Simulation summary

Sr2B2SiO7 (P-421m) by SevenNet-0 (machine-learned potential) => average volume per atom 11.5 Å^3/atom
Sr3CaZr4O12 (P-42m) by DFT (r2SCAN) => average volume per atom 13.8 Å^3/atom